Task: estimate the HISS result for C on O's site next to La on Hf's site in monoclinic HfO2 in P21/c (on the O site with 4 Hf neighbours at a mean 2.20 Å, net spin 1 μB at charge -2 and 0 μB at charge -3, in a metastable form at charge -3) (remark: the pair isn't bound at some charges; such values missed their lab check).
Answer: reorganisation energy λ for q = -2, starting at the q = -3 equilibrium geometry 1.02 eV, Huang–Rhys factor in charge state -2, starting from the geometry of charge state -3 30, effective vibrational energy ħΩ of the charge -2 state along the -2/-3 configuration coordinate 27 meV, reorganisation energy λ for q = -3, starting at the q = -2 equilibrium geometry 0.99 eV, Huang–Rhys factor in charge state -3, starting from the geometry of charge state -2 29 and effective vibrational energy ħΩ of the charge -3 state along the -2/-3 configuration coordinate 28 meV